Computed values

r2SCAN meta-GGA predicts that Mg3Hg2O5 (C2/m) has a mean distance from the Hg site to its 6 nearest neighbours of 2.408 Å.